DFT results

Ca2In2O5 in Ima2, No. 46, +1% biaxial strain parallel to (001) | r²SCAN | CBM effective mass 0.34 m₀